Calculated properties

Within r2SCAN, tetragonal MgCrAs (P4/nmm, no. 129) is found to have a density of 4.74 g/cm³, an energy above competing phases of 63 meV/atom, a cohesive energy of 3.16 eV/atom and a states at Fermi level of 0.01 per eV per atom.
trigonal Cs2ThI3Cl3 (P3m1, no. 156) was studied in HSE06, where its theoretical least direct gap equals 4.39 eV.